Computed values

At the r2SCAN+DMFT at 600 K, paramagnetic level, monoclinic CuHfF7 (space group P21) (double counting: following, kelvin: 600) shows a DMFT bandgap Eg in the PM phase of 4.9 eV, a largest long-time local moment (z component, paramagnetic DMFT) of 1.79 μ_B and a max. local √⟨m_z²⟩ (DMFT) of 1.84 μ_B.